First-principles data

PBEsol on r2SCAN+rVV10 geometries run on short-circuited TiN(111)/wz-Al0.67Sc0.33N(0001)/TiN(111) heterostructure with each electrode terminated by its Ti plane, 8 cation planes thick, ordered alloy with zigzag chains of the rarer cation, rock-salt TiN strained to fit the film, single domain, with 1/3 F added for each outermost cation at its top interface, polarized away from the top interface (remark: not checked against measurements; the electrode is strained by up to 5.6%; an interface reacted; includes any change in the interface's reconstruction) finished: energy change from the stoichiometric interface (relative to F2 at 0 K, uncorrected) = -3.31 eV per F added